At the HSE06 with spin–orbit coupling level, hole carriers in orthorhombic InScSr₂S₅ (space group Cmc2₁) shows a Seebeck coefficient at 900 K (doping 1e+18 per cm³) of 700 μV/K, a Seebeck coefficient at 900 K (doping 1e+19 per cm³) of 503 μV/K, a Seebeck coefficient at 900 K (doping 1e+20 per cm³) of 310 μV/K and a Seebeck coefficient at 900 K (doping 1e+21 per cm³) of 147 μV/K.
According to r2SCAN with spin–orbit coupling, tetragonal Ga₂SiSe (space group I4̄2d) has a undoped carriers of each sign (600 K) of 1.9e+14 per cm³ and a undoped carriers of each sign (900 K) of 3.2e+16 per cm³.